DFT results

crystal & space group & functional & bulk modulus [GPa] \\
\hline
BaSrMgWO6 & F-43m & DFT (PBE) & 126 \\
Cu4BiSb3S8 & Pm & PET-OMAD-S (machine-learned potential) & 59 \\
ScTaO$_4$ & #109 & DFT (PBEsol) & 216 \\
Hf3ZrMn8 & P3m1 & PET-OMat-S (machine-learned potential) & 152 \\